LDA run on NaGa4 (I4/mmm), -1.2% biaxial strain in the (001) plane finished: calculated band-gap energy = 0.0 eV
PBE run on Pt2CuAl6 (I4/mmm), +1.5% biaxial strain in the (001) plane, other dimensions held finished: calculated band-gap energy = 0.0 eV
vdW-DF2 run on GeBi2S2Te2 (R-3m) (remark: doubtful) finished: calculated band-gap energy = 0.2 eV
HSE06@PBE run on WTeMo₂O₁₂ (Cm) finished: calculated band-gap energy = 2.4 eV
PBEsol run on Nb₃S₅Se, 2D sheet finished: calculated band-gap energy = 0.0 eV
HSE06 run on ordered Mg₀.₅Zn₀.₅O (Pmn2₁), uniaxially strained by -1.6% along [001] finished: calculated band-gap energy = 3.4 eV [lab value: Mg0.5Zn0.5O (alloy): band gap 4.5 eV (film, metastable solid solution)]
HSE06 run on GeSnS3Se (P3m1), -4.5% biaxial strain in the (0001) plane (remark: doubtful: the step to a band edge, which was taken from another method's bands, may not hold here) finished: calculated band-gap energy = 0.0 eV
r2SCAN run on Cd6SeTe5 (Cmmm) finished: calculated band-gap energy = 0.0 eV
PBEsol run on PdTe₂, 2D sheet, isotropic in-plane strain of -1% finished: calculated band-gap energy = 1.3 eV
HSEsol run on ordered GeZr₀.₅Ti₀.₅O₄ (P-42m), in the Hf₂ZrTiO₈ lattice finished: calculated band-gap energy = 1.2 eV
vdW-DF-C09 run on RuZrBa₂O₆ (P4/mmm) finished: calculated band-gap energy = 0.0 eV
r2SCAN run on ordered Sn₀.₂₅Si₀.₇₅O₂ (C2/m), uniaxially strained by +2% along [010] finished: calculated band-gap energy = 3.7 eV
PBE run on ordered AlP₀.₅Sb₀.₅ (P3m1) finished: calculated band-gap energy = 0.2 eV
LDA run on InScO3 (P3m1), +2.4% biaxial strain in the (11-20) plane, other dimensions held finished: calculated band-gap energy = 1.8 eV
PBE0@PBE run on Al5GaP6 (P31m), on the lattice of Al5GaAs6 finished: calculated band-gap energy = 3.0 eV
optB88-vdW run on VW2NbS8 (Pmm2) finished: calculated band-gap energy = 0.0 eV
r2SCAN run on ordered TiGa₀.₅Al₀.₅ (P4/mmm) finished: calculated band-gap energy = 0.0 eV
GW (G₀W₀@PBE) run on ordered Ga₀.₅Al₀.₅N (P3m1), +0.8% equibiaxial strain in (0001) finished: calculated band-gap energy = 4.1 eV
r2SCAN run on ordered Mo₀.₇₅W₀.₂₅Si₂ (Immm), +1% equibiaxial strain in (010) finished: calculated band-gap energy = 0.0 eV
HSE06@PBE run on ordered Ge₀.₅Si₀.₅O₂ (Cmmm), +1.6% biaxial strain in (001), no Poisson relaxation finished: calculated band-gap energy = 4.3 eV
PBEsol run on VTi₄C₅ (R-3m) finished: calculated band-gap energy = 0.0 eV
GW (G₀W₀@PBE) run on cristobalite-like BPO₄ finished: calculated band-gap energy = 10.3 eV
PBE run on GeSi2 (Cm), +0.8% uniaxial strain along [010] finished: calculated band-gap energy = 0.3 eV
PBE run on AlGaInP₃ (P3m1) finished: calculated band-gap energy = 0.9 eV